Simulation summary

[LAK on r2SCAN geometries] amorphous In-Ga-Zn-O (In:Ga:Zn = 1:2:1), O atom (bonded to 2 Ga and 1 Zn; 3.19 Å from the defect) at an O vacancy (charge +2; the missing O was bonded to 1 In and 2 Ga; nearest metals Ga at 2.1 Å, Ga at 2.3 Å, In at 3.2 Å, In at 3.4 Å and Ga at 3.5 Å) (remark: such values missed their lab check; a learned potential made the glass; the structure isn't a minimum in HSE06; includes a lasting rearrangement of the glass): quadrupole coupling C_Q of ¹⁷O = 5.74 MHz
[LAK on r2SCAN geometries] a-In-Ga-O (cation ratio In:Ga = 3:1), O atom (neighbours In at 2.10 Å (which has 5 O), In at 2.14 Å (5 O), In at 2.18 Å (5 O); 2.86 Å from the defect) at an O vacancy (charge +2; the missing O was bonded to 4 In; nearest metals In at 2.2 Å, In at 2.4 Å, In at 2.7 Å, In at 2.7 Å and In at 3.3 Å) (remark: such values missed their lab check; a learned potential made the glass; includes a lasting rearrangement of the glass): quadrupole coupling C_Q of ¹⁷O = 4.81 MHz, field-gradient asymmetry η = 0.43
[HSE06 on r2SCAN geometries] amorphous In-Ga-Zn oxide (In:Ga:Zn = 4:1:1), O atom (bonded to 2 In and 1 Ga; 2.66 Å from the defect) at interstitial H (charge -1; as H on metal; nearest metals Zn at 1.6 Å, In at 2.4 Å, Ga at 2.9 Å, In at 3.0 Å and In at 3.0 Å) (remark: such values missed their lab check; a learned potential made the glass; usually not the lowest form at this charge; the sign means little, as η is near 1): quadrupole coupling C_Q of ¹⁷O = 4.38 MHz
[r2SCAN] a-In-Ga-O (cation ratio In:Ga = 2:1), O atom (bonded to 2 In and 1 Ga at 1.76 to 2.16 Å), melt-quench model no. 7, without defects (remark: such values missed their lab check; a learned potential made the glass; the sign means little, as η is near 1): quadrupole coupling C_Q of ¹⁷O = 5.62 MHz, field-gradient asymmetry η = 0.91
[r2SCAN] a-In-Zn-O (cation ratio In:Zn = 5:1), O atom (bonded to 4 In at 2.10 to 2.49 Å), melt-quench model no. 6, without defects (remark: such values missed their lab check; a learned potential made the glass): quadrupole coupling C_Q of ¹⁷O = -3.11 MHz, field-gradient asymmetry η = 0.76
[HSE06 on r2SCAN geometries] a-In-Zn-O (cation ratio In:Zn = 1:5), O atom (bonded to 4 Zn; 3.96 Å from the defect) at interstitial H (charge +1; as a hydroxyl; nearest metals Zn at 2.2 Å, Zn at 2.3 Å, Zn at 2.4 Å, Zn at 2.5 Å and Zn at 2.6 Å) (remark: such values missed their lab check; a learned potential made the glass): quadrupole coupling C_Q of ¹⁷O = -1.42 MHz
[r2SCAN] a-Ga-Zn-O (cation ratio Ga:Zn = 2:1), O atom (bonded to 3 Ga; 3.11 Å from the defect) at interstitial H (charge -1; as a hydroxyl; nearest metals Zn at 2.3 Å, Ga at 2.4 Å, Ga at 2.5 Å, Zn at 2.6 Å and Ga at 3.3 Å) (remark: such values missed their lab check; a learned potential made the glass; it may ionize in a larger cell; metals trap two of the electrons): quadrupole coupling C_Q of ¹⁷O = 5.49 MHz, field-gradient asymmetry η = 0.62
[r2SCAN] amorphous In-Ga-Zn-O (In:Ga:Zn = 1:1:4), O atom (bonded to 4 Zn; 3.91 Å from the defect) at interstitial H (charge -1; as a hydroxyl; nearest metals Ga at 2.5 Å, Zn at 2.6 Å, Zn at 2.6 Å, Zn at 2.9 Å and Ga at 2.9 Å) (remark: such values missed their lab check; a learned potential made the glass; it may ionize in a larger cell; metals trap two of the electrons, and in HSE06 such forms are almost never as stable as charge +1): quadrupole coupling C_Q of ¹⁷O = -2.61 MHz, field-gradient asymmetry η = 0.43
[HSE06 on r2SCAN geometries] amorphous In-Ga-Zn oxide (In:Ga:Zn = 2:1:3), O atom (bonded to 1 Ga and 3 Zn; 3.16 Å from the defect) at an O vacancy holding one H (charge +1; as H on metal; the missing O was bonded to 1 In and 2 Zn; nearest metals Zn at 1.8 Å, In at 2.0 Å, Zn at 2.6 Å, Zn at 3.4 Å and Zn at 3.4 Å) (remark: such values missed their lab check; a learned potential made the glass): quadrupole coupling C_Q of ¹⁷O = -2.85 MHz
[HSE06 on r2SCAN geometries] a-In-Ga-O (cation ratio In:Ga = 1:1), O atom (neighbours In at 2.04 Å (which has 6 O), In at 2.08 Å (7 O), In at 2.10 Å (3 O); 2.97 Å from the defect) at an O vacancy with one H 2.5 Å away (charge -1; as H on metal; the missing O was bonded to 3 In; the metals nearest to the vacant site are In at 1.6 Å, In at 1.9 Å, In at 2.2 Å, Ga at 3.2 Å and In at 3.5 Å) (remark: such values missed their lab check; a learned potential made the glass; metals trap two of the electrons, and in HSE06 such forms are almost never as stable as charge +1): quadrupole coupling C_Q of ¹⁷O = 4.53 MHz, field-gradient asymmetry η = 0.31
[HSE06 on r2SCAN geometries] a-In-Zn-O (cation ratio In:Zn = 1:2), O atom (bonded to 1 In and 3 Zn; 3.18 Å from the defect) at interstitial H (charge +1; as a hydroxyl; nearest metals Zn at 2.3 Å, Zn at 2.5 Å, In at 2.7 Å, In at 2.7 Å and In at 2.7 Å) (remark: such values missed their lab check; a learned potential made the glass): quadrupole coupling C_Q of ¹⁷O = -1.04 MHz
[LAK on r2SCAN geometries] a-Ga-Zn-O (cation ratio Ga:Zn = 1:5), O atom (neighbours Zn at 1.93 Å (which has 3 O), Zn at 1.97 Å (4 O), Zn at 2.01 Å (4 O), Zn at 2.02 Å (4 O); 2.79 Å from the defect) at an O vacancy (charge 0; the missing O was bonded to 5 Zn; nearest metals Zn at 1.9 Å, Zn at 2.0 Å, Zn at 2.1 Å, Zn at 2.4 Å and Zn at 2.6 Å) (remark: such values missed their lab check; a learned potential made the glass): quadrupole coupling C_Q of ¹⁷O = -3.24 MHz, field-gradient asymmetry η = 0.67
[HSE06 on r2SCAN geometries] amorphous In-Ga-Zn oxide (In:Ga:Zn = 1:3:6), O atom (bonded to 2 Ga and 2 Zn; 3.71 Å from the defect) at interstitial H (charge +1; as a hydroxyl; nearest metals Ga at 2.4 Å, Ga at 2.5 Å, Zn at 2.6 Å, Zn at 2.7 Å and Ga at 2.9 Å) (remark: such values missed their lab check; a learned potential made the glass): quadrupole coupling C_Q of ¹⁷O = 3.95 MHz
[HSE06 on r2SCAN geometries] amorphous Ga-Zn oxide (Ga:Zn = 1:2), O atom (bonded to 1 Ga and 2 Zn; to 1 Ga and 3 Zn without the defect; 2.60 Å from the defect) at an O vacancy holding one H (charge -1; as H on metal; the missing O was bonded to 4 Zn; nearest metals Zn at 1.7 Å, Zn at 2.0 Å, Zn at 2.3 Å, Zn at 2.7 Å and Zn at 3.3 Å) (remark: such values missed their lab check; a learned potential made the glass; it may ionize in a larger cell; metals trap two of the electrons, and in HSE06 such forms are almost never as stable as charge +1; includes a lasting rearrangement of the glass): quadrupole coupling C_Q of ¹⁷O = 4.82 MHz
[r2SCAN] amorphous In-Ga-Zn-O (In:Ga:Zn = 3:2:1), O atom (bonded to 2 Ga and 1 Zn at 1.81 to 1.95 Å), melt-quench model no. 7, without defects (remark: such values missed their lab check; a learned potential made the glass): quadrupole coupling C_Q of ¹⁷O = 4.80 MHz, field-gradient asymmetry η = 0.29
[LAK on r2SCAN geometries] amorphous In-Ga-Zn oxide (In:Ga:Zn = 1:4:1), O atom (bonded to 1 In and 2 Ga; 3.61 Å from the defect) at an O vacancy holding one H (charge +1; as H on metal; the missing O was bonded to 1 In and 2 Ga; nearest metals Ga at 2.0 Å, In at 2.1 Å, Ga at 2.2 Å, Ga at 3.1 Å and In at 3.6 Å) (remark: such values missed their lab check; a learned potential made the glass): quadrupole coupling C_Q of ¹⁷O = 4.25 MHz